crystal & symmetry & system & functional & longest Ag bond length in the first coordination shell [Å] & strain perpendicular to the (100) plane [%] \\
\hline
Li2AgAsSeS3 & Cm & +1.2% biaxial strain in the (100) plane & DFT-HSE06 & 2.685 & -0.831 \\